Simulation summary

Q: What does r2SCAN meta-GGA give for TiTcO₄ (C2/m)?
A: The volume is 11 Å³ per atom.